| Formula | Space group | Method | Density [g/cm^3] | Energy above the convex hull of competing phases [meV per atom] | E_coh [eV per atom] |
|---|---|---|---|---|---|
| Cs₂K₂MgIn₂As₄ | Pbcm, No. 57 | r²SCAN+rVV10 | 4.13 | 6 | 2.74 |